Sn2CGe (P-4m2), at 2 GPa | DFT (PBEsol) | lattice parameter a: 3.875 angstrom | c-axis length: 5.627 angstrom | density ρ: 6.328 g cm⁻³ | mean nearest-neighbor separation: 2.331 angstrom | distance from germanium to the closest atom in its first coordination shell: 2.547 angstrom | largest Ge–ligand distance in the first coordination shell: 2.547 angstrom
CoRhAsBi (P3m1) | DFT (PBE) | lattice parameter a: 3.828 angstrom | c-axis length: 5.591 angstrom | density ρ: 10.43 g cm⁻³ | mean nearest-neighbor separation: 2.534 angstrom
orthorhombic C1 Ge3 Pb2 Si2 (Cmm2) | DFT (LDA) | lattice parameter a: 7.961 angstrom | lattice parameter b: 15.74 angstrom | c-axis length: 5.614 angstrom | density ρ: 6.614 g cm⁻³ | mean nearest-neighbor separation: 2.252 angstrom
Cu8SbAs3 (Amm2) | DFT (r2SCAN) | lattice parameter a: 3.822 angstrom | lattice parameter b: 7.696 angstrom | c-axis length: 11.87 angstrom | density ρ: 8.129 g cm⁻³ | mean nearest-neighbor separation: 2.488 angstrom | distance from copper to the closest atom in its first coordination shell: 2.460 angstrom
orthorhombic Fe1 Mn1 Ni5 Pd1 (Amm2), +1.5% equibiaxial strain in (001) | DFT (PBE) | lattice parameter a: 3.666 angstrom | lattice parameter b: 7.350 angstrom | c-axis length: 7.154 angstrom | density ρ: 8.798 g cm⁻³ | mean nearest-neighbor separation: 2.500 angstrom | distance from nickel to the closest atom in its first coordination shell: 2.471 angstrom
cubic Cd3 Na2 Te4 (P-43m), P = 0.5 GPa | DFT (PBEsol) | lattice parameter a: 6.672 angstrom | density ρ: 4.997 g cm⁻³ | mean nearest-neighbor separation: 2.882 angstrom | distance from sodium to the closest atom in its first coordination shell: 2.876 angstrom | largest Na–ligand distance in the first coordination shell: 2.902 angstrom | relative volume variation: -1.600 %
monoclinic ordered SnS0.5Se1.5 (C2/m) | PBE+D3(BJ) | lattice parameter a: 24.75 angstrom | lattice parameter b: 3.801 angstrom | c-axis length: 6.572 angstrom | density ρ: 5.640 g cm⁻³ | mean nearest-neighbor separation: 2.680 angstrom | β (conventional cell): 105.3 deg
rhombohedral ordered Mg0.2Zn0.8O (R3m), +1.5% equibiaxial strain in (0001) | DFT (PBE) | lattice parameter a: 3.321 angstrom | c-axis length: 39.52 angstrom | density ρ: 4.828 g cm⁻³ | mean nearest-neighbor separation: 2.007 angstrom | distance from magnesium to the closest atom in its first coordination shell: 1.997 angstrom | largest Mg–ligand distance in the first coordination shell: 2.005 angstrom